Calculated properties

At the Meep, on r2SCAN level, Ba2CsPd2Si15 (Imma) shows an extinction ratio of the wire grid at 365 nm of 43.2 dB and a 365 nm transmittance as a wire-grid polarizer of 62 %.
At the r2SCAN level, the (10-11) surface of BaGe2 (P-3m1) shows a vacuum work function of 3.01 eV.
According to r2SCANh, of the electrons alone, at long wavelengths, Mg2O8Ti3 (Pmn2_1) has a birefringence δ of 0.393 and an index of refraction (n) of 2.066.
At the r2SCAN level, AlF6Y (Fm-3m) shows a frequency shift per unit pressure of the highest Gamma-point phonon of 10.20 cm⁻¹ per GPa, a Gruneisen parameter of the highest-frequency Gamma-point phonon of 1.55, a ∂ω/∂P (highest-energy Raman-active phonon) of 10.20 cm⁻¹ per GPa, a minimum Grüneisen parameter of zone-center modes above 50 cm⁻¹ of -0.81, a hydrostatic bulk modulus of 100 GPa and a frequency of the highest optical mode at q = 0 neglecting LO–TO splitting of 660 cm^-1.